With DD-r2SCANH with spin-orbit coupling, we obtain for BaSrNH (space group R3m, No. 160) a calculated VBM–CBM gap of 2.77 eV.
Experiment gives PdH (Fm-3m) a cohesive energy of 3.29 eV per atom. Calculations on PdH (space group P3m1) with r²SCAN yield a ρ of 9.82 g cm⁻³, a ΔE vs. competing phases of 29 meV per atom, an energy of cohesion of 3.30 eV/atom and a DOS at the Fermi level of 0.22 per eV per atom.